Computed values

* In₆NP₄As (space group R3): GFN1-xTB (tight binding) elastic constant C44 18.20 GPa, Poisson's ratio (Hill average) 0.331, Vickers hardness (empirical estimate) 3.445 GPa, longitudinal speed of sound in a polycrystal 4.252 km/s, transverse speed of sound in a polycrystal 2.136 km/s, elastic Debye temperature 244.0 K
* nickel orthosilicate spinel, -1.5% biaxial strain in the (111) plane: TPSS net magnetic moment 0.57 μB/atom
* silicon diselenide (SiSe₂) (space group I4/mcm): MS1 calculated smallest direct gap 2.190 eV
* Sc3RuLiAg (space group I4/mmm): MS-B86bl formation energy -0.32 eV/atom